Crystal, Case, Functional, Remark, Result
amorphous indium gallium zinc oxide with an atomic ratio of In:Ga:Zn = 10:1:1, "O atom (bonded to 3 In and 1 Zn at 1.97 to 2.36 Å), pristine, quenched model 4", LAK on r2SCAN geometries, "such values missed their lab check; a learned potential made the glass; the sign means little, as η is near 1", ¹⁷O quadrupolar coupling constant C_Q -1.37 MHz
amorphous indium gallium zinc oxide with an atomic ratio of In:Ga:Zn = 1:3:6, "O atom (bonded to 4 Zn at 1.94 to 2.02 Å), pristine, quenched model 4", LAK on r2SCAN geometries, such values missed their lab check; a learned potential made the glass, ¹⁷O quadrupolar coupling constant C_Q -2.12 MHz
amorphous indium gallium zinc oxide with an atomic ratio of In:Ga:Zn = 5:1:3, "O atom (bonded to 3 In and 1 Zn at 1.99 to 2.54 Å), pristine, quenched model 4", r2SCAN with semicore states, "such values missed their lab check; a learned potential made the glass; the sign means little, as η is near 1", ¹⁷O quadrupolar coupling constant C_Q -2.71 MHz
amorphous indium gallium zinc oxide with an atomic ratio of In:Ga:Zn = 4:2:3, "O atom (bonded to 2 In, 1 Ga and 1 Zn; 3.96 Å from the defect) at an O vacancy holding two H (charge 0; as two H on metals; the missing O was bonded to 3 In; nearest metals In at 1.9 Å, In at 2.2 Å, In at 2.3 Å, Zn at 2.9 Å and Zn at 3.2 Å)", LAK on r2SCAN geometries, such values missed their lab check; a learned potential made the glass, ¹⁷O quadrupolar coupling constant C_Q 2.28 MHz
amorphous In-Zn-O with In:Zn = 2:1, "O atom (bonded to 3 In; 3.55 Å from the defect) at an O vacancy holding one H (charge +1; as H on metal; the missing O was bonded to 3 In; nearest metals In at 1.8 Å, In at 2.1 Å, In at 3.5 Å, In at 3.6 Å and In at 3.6 Å)", r2SCAN, "such values missed their lab check; a learned potential made the glass; includes a lasting rearrangement of the glass; the sign means little, as η is near 1", ¹⁷O quadrupolar coupling constant C_Q -4.71 MHz; asymmetry η_Q of the quadrupole coupling tensor 0.93
amorphous indium gallium zinc oxide with an atomic ratio of In:Ga:Zn = 2:1:1, "O atom (bonded to 1 In, 1 Ga and 1 Zn; 2.86 Å from the defect) at an O vacancy (charge 0; the missing O was bonded to 4 In; nearest metals In at 1.7 Å, In at 1.9 Å, In at 2.4 Å, In at 2.7 Å and In at 3.6 Å)", LAK on r2SCAN geometries, such values missed their lab check; a learned potential made the glass, ¹⁷O quadrupolar coupling constant C_Q 2.49 MHz
amorphous In-Ga oxide (In:Ga = 2:1), "O atom (bonded to 4 In; 3.25 Å from the defect) at interstitial H (charge -1; as a hydroxyl; nearest metals In at 2.4 Å, In at 2.6 Å, In at 2.7 Å, In at 2.8 Å and Ga at 3.1 Å)", LAK on r2SCAN geometries, "such values missed their lab check; a learned potential made the glass; metals trap two of the electrons, and in HSE06 such forms are almost never as stable as charge +1", ¹⁷O quadrupolar coupling constant C_Q -2.07 MHz
amorphous indium gallium zinc oxide with an atomic ratio of In:Ga:Zn = 1:4:1, "O atom (bonded to 1 In and 2 Ga; 2.95 Å from the defect) at interstitial H (charge -1; as H on metal; nearest metals Ga at 1.6 Å, Ga at 2.9 Å, Ga at 3.1 Å, In at 3.2 Å and In at 3.2 Å)", LAK on r2SCAN geometries, such values missed their lab check; a learned potential made the glass; usually not the lowest form at this charge; includes a lasting rearrangement of the glass, ¹⁷O quadrupolar coupling constant C_Q 5.84 MHz
amorphous indium gallium zinc oxide with an atomic ratio of In:Ga:Zn = 1:3:2, "O atom (bonded to 1 In and 2 Ga; 3.04 Å from the defect) at an O vacancy holding one H (charge +1; as H on metal; the missing O was bonded to 3 Ga and 1 Zn; nearest metals Ga at 1.8 Å, Ga at 2.2 Å, Ga at 2.3 Å, Zn at 2.3 Å and Ga at 2.9 Å)", HSE06 on r2SCAN geometries, such values missed their lab check; a learned potential made the glass, ¹⁷O quadrupolar coupling constant C_Q 4.33 MHz
In2O3 (amorphous), "O atom (neighbours In at 2.07 Å (which has 4 O), In at 2.11 Å (5 O), In at 2.16 Å (6 O); 2.58 Å from the defect) at an O vacancy (charge 0; the missing O was bonded to 3 In; nearest metals In at 1.7 Å, In at 2.1 Å, In at 2.3 Å, In at 3.3 Å and In at 4.0 Å)", LAK on r2SCAN geometries, such values missed their lab check; a learned potential made the glass; the structure isn't a minimum in HSE06; it may ionize in a larger cell, ¹⁷O quadrupolar coupling constant C_Q 5.45 MHz; asymmetry η_Q of the quadrupole coupling tensor 0.55
amorphous In-Ga oxide (In:Ga = 1:2), "O atom (bonded to 1 In and 2 Ga at 1.84 to 2.04 Å), defect-free, quenched sample 1", LAK on r2SCAN geometries, such values missed their lab check; a learned potential made the glass, ¹⁷O quadrupolar coupling constant C_Q 4.30 MHz
amorphous Ga-Zn-O with Ga:Zn = 1:1, "O atom (bonded to 2 Ga and 1 Zn; 3.22 Å from the defect) at interstitial H (charge +1; as a hydroxyl; nearest metals Zn at 2.3 Å, Zn at 2.4 Å, Zn at 2.5 Å, Zn at 2.8 Å and Zn at 3.2 Å)", LAK on r2SCAN geometries, such values missed their lab check; a learned potential made the glass, ¹⁷O quadrupolar coupling constant C_Q 4.24 MHz
InGaZnO4 (amorphous), "O atom (bonded to 1 In and 2 Ga; 2.61 Å from the defect) at an O vacancy holding two H (charge +2; as one H on metal and a hydroxyl; the missing O was bonded to 2 In, 1 Ga and 1 Zn; nearest metals In at 2.0 Å, Zn at 2.1 Å, Ga at 2.3 Å, In at 2.8 Å and Zn at 3.2 Å)", LAK on r2SCAN geometries, such values missed their lab check; a learned potential made the glass, ¹⁷O quadrupolar coupling constant C_Q 6.05 MHz
amorphous indium gallium zinc oxide with an atomic ratio of In:Ga:Zn = 1:1:2, "O atom (bonded to 3 Ga and 1 Zn; to 2 Ga and 1 Zn without the defect; 3.24 Å from the defect) at an O vacancy (charge 0; the missing O was bonded to 2 Ga and 1 Zn; nearest metals Ga at 1.6 Å, Ga at 1.6 Å, Zn at 2.4 Å, Zn at 3.2 Å and Zn at 3.6 Å)", r2SCAN, such values missed their lab check; a learned potential made the glass, ¹⁷O quadrupolar coupling constant C_Q -2.48 MHz; asymmetry η_Q of the quadrupole coupling tensor 0.75
amorphous In-Ga-Zn oxide (In:Ga:Zn = 3:2:1), "O atom (bonded to 3 Ga at 1.88 to 1.93 Å), defect-free, quenched sample 1", HSE06 on r2SCAN geometries, such values missed their lab check; a learned potential made the glass, ¹⁷O quadrupolar coupling constant C_Q 5.56 MHz
amorphous In-Ga-Zn oxide (In:Ga:Zn = 3:1:2), "O atom (bonded to 2 In, 1 Ga and 1 Zn; 2.48 Å from the defect) at interstitial H (charge +1; as a hydroxyl; nearest metals Zn at 2.2 Å, Ga at 2.5 Å, In at 2.6 Å, In at 2.9 Å and In at 2.9 Å)", HSE06 on r2SCAN geometries, such values missed their lab check; a learned potential made the glass, ¹⁷O quadrupolar coupling constant C_Q 3.10 MHz
amorphous indium gallium zinc oxide with an atomic ratio of In:Ga:Zn = 1:1:4, "O atom (bonded to 1 In and 4 Zn; 3.12 Å from the defect) at an O vacancy holding one H (charge -1; as H on metal; the missing O was bonded to 1 In, 1 Ga and 2 Zn; nearest metals Zn at 1.6 Å, In at 1.6 Å, Zn at 2.1 Å, Zn at 2.4 Å and Ga at 2.9 Å)", r2SCAN, "such values missed their lab check; a learned potential made the glass; it may ionize in a larger cell; metals trap two of the electrons, and in HSE06 such forms are almost never as stable as charge +1", ¹⁷O quadrupolar coupling constant C_Q -2.50 MHz; asymmetry η_Q of the quadrupole coupling tensor 0.26
amorphous In-Ga oxide (In:Ga = 1:1), "O atom (neighbours Ga at 1.87 Å (which has 5 O), Ga at 1.89 Å (5 O), In at 2.07 Å (5 O); 3.64 Å from the defect) at an O vacancy (charge +2; the missing O was bonded to 3 In; nearest metals In at 1.9 Å, In at 2.3 Å, In at 2.4 Å, In at 3.1 Å and Ga at 3.2 Å)", HSE06 on r2SCAN geometries, such values missed their lab check; a learned potential made the glass, ¹⁷O quadrupolar coupling constant C_Q 4.41 MHz; asymmetry η_Q of the quadrupole coupling tensor 0.34
amorphous indium gallium zinc oxide with an atomic ratio of In:Ga:Zn = 2:1:2, "O atom (bonded to 2 Ga and 1 Zn at 1.81 to 1.95 Å), pristine, quenched model 1", HSE06 on r2SCAN geometries, such values missed their lab check; a learned potential made the glass, ¹⁷O quadrupolar coupling constant C_Q 5.33 MHz
amorphous indium gallium zinc oxide with an atomic ratio of In:Ga:Zn = 1:2:1, "O atom (bonded to 1 In, 2 Ga and 1 Zn; to 2 Ga and 1 Zn without the defect; 2.41 Å from the defect) at interstitial H (charge -1; as H on metal; nearest metals Ga at 1.7 Å, Zn at 1.7 Å, Ga at 2.5 Å, Zn at 2.7 Å and Ga at 3.0 Å)", r2SCAN, such values missed their lab check; a learned potential made the glass; usually not the lowest form at this charge; includes a lasting rearrangement of the glass, ¹⁷O quadrupolar coupling constant C_Q 1.82 MHz; asymmetry η_Q of the quadrupole coupling tensor 0.40
amorphous In-Ga-Zn oxide (In:Ga:Zn = 2:2:1), "O atom (bonded to 2 Ga and 1 Zn; 3.15 Å from the defect) at interstitial H (charge -1; as a hydroxyl; nearest metals In at 2.5 Å, Zn at 2.5 Å, In at 2.9 Å, Zn at 3.0 Å and In at 3.2 Å)", r2SCAN, "such values missed their lab check; a learned potential made the glass; metals trap two of the electrons, and in HSE06 such forms are almost never as stable as charge +1; includes a lasting rearrangement of the glass", ¹⁷O quadrupolar coupling constant C_Q 5.03 MHz; asymmetry η_Q of the quadrupole coupling tensor 0.85
amorphous In-Ga-O with In:Ga = 3:1, "O atom (bonded to 1 In and 2 Ga; 2.42 Å from the defect) at an O vacancy holding two H (charge 0; as two H on metals; the missing O was bonded to 1 In and 2 Ga; nearest metals Ga at 1.8 Å, In at 2.2 Å, Ga at 2.5 Å, Ga at 2.9 Å and Ga at 3.5 Å)", r2SCAN, such values missed their lab check; a learned potential made the glass, ¹⁷O quadrupolar coupling constant C_Q 6.28 MHz; asymmetry η_Q of the quadrupole coupling tensor 0.29
amorphous Ga-Zn-O with Ga:Zn = 5:1, "O atom (bonded to 2 Ga and 1 Zn; 3.84 Å from the defect) at interstitial H (charge +1; as a hydroxyl; nearest metals Ga at 2.5 Å, Ga at 2.5 Å, Zn at 2.5 Å, Zn at 2.5 Å and Ga at 2.6 Å)", LAK on r2SCAN geometries, such values missed their lab check; a learned potential made the glass; includes a lasting rearrangement of the glass, ¹⁷O quadrupolar coupling constant C_Q 4.45 MHz
amorphous In-Ga-Zn oxide (In:Ga:Zn = 5:1:6), "O atom (bonded to 2 In and 2 Zn at 1.97 to 2.12 Å), defect-free, quenched sample 3", LAK on r2SCAN geometries, such values missed their lab check; a learned potential made the glass, ¹⁷O quadrupolar coupling constant C_Q -2.77 MHz